Calculated properties

PBEsol predicts that BeOs2 [I4/mcm, No. 140] has a ΔEf of 0.0 eV/atom.